Calculated properties

## Re2Al in No. 139, Al excess of 0.2 at.%
PBEsol + transition-state theory with r²SCAN vibrations results
remark: the same calculation in r2SCAN missed its lab check on diffusion in compounds; a lower path may exist
local Arrhenius slope −kB ∂ln D/∂(1/T) at 300 °C for net-transport, non-tracer D of Re along c: 5.60 eV
log10 of the mass-transport (non-tracer) diffusion coefficient of Re along the c axis in cm²/s at 100 °C: -77.2
log10 of the mass-transport (non-tracer) diffusion coefficient of Re along the c axis in cm²/s at 300 °C: -50.8
log10 of the mass-transport (non-tracer) diffusion coefficient of Re along the c axis in cm²/s at 400 °C: -43.5